Calculated properties

* LaYZnAl [F-43m]: DFT (r2SCAN) electrons per atom (filled shells, La 5d) 2.7, band centre from the Fermi level (filled shells, La 5d) -1.79 eV, electrons per atom (filled shells, La 4f) 0.2, band centre from the Fermi level (filled shells, La 4f) -0.86 eV, electrons per atom (filled shells, Y 4d) 2.1, band centre from the Fermi level (filled shells, Y 4d) -1.67 eV
* K$_{2}$GeTe$_{3}$O$_{12}$ [R$\bar{3}$m]: DFT (r2SCAN) electrons per atom (filled shells, K 3p) 6.0, band centre from the valence band top (filled shells, K 3p) -11.42 eV, electrons per atom (filled shells, Ge 4s) 0.5, band centre from the valence band top (filled shells, Ge 4s) -8.13 eV, electrons per atom (filled shells, Ge 4p) 1.0, band centre from the valence band top (filled shells, Ge 4p) -5.10 eV
* Ni2MnSnO6 [R3]: r2SCAN+U electrons per atom (filled shells, Sn 5p) 0.9, band centre from the valence band top (filled shells, Sn 5p) -4.92 eV, electrons per atom (filled shells, O 2p) 5.1, band centre from the valence band top (filled shells, O 2p) -3.25 eV
* Zr2VZn [P4/mmm]: DFT (r2SCAN) electrons per atom (filled shells, Zr 4d) 3.3, band centre from the Fermi level (filled shells, Zr 4d) -1.76 eV, electrons per atom (filled shells, V 3d) 3.8, band centre from the Fermi level (filled shells, V 3d) -1.82 eV, electrons per atom (filled shells, Zn 3d) 9.9, band centre from the Fermi level (filled shells, Zn 3d) -7.22 eV